DFT results

## amorphous form of InGaZnO4, Ga atom (bonded to 4 O; 3.12 Å from the defect) at interstitial H (charge -1; as a hydroxyl; nearest metals Zn at 2.3 Å, Ga at 2.3 Å, Ga at 2.5 Å, Ga at 2.6 Å and Zn at 2.9 Å)
DFT (r2SCAN) results
remark: such values missed their lab check; a learned potential made the glass; it may ionize in a larger cell; metals trap two of the electrons, and in HSE06 such forms are almost never as stable as charge +1; the sign means little, as η is near 1
⁷¹Ga quadrupolar coupling constant C_Q: 8.8 MHz
EFG asymmetry parameter η: 0.94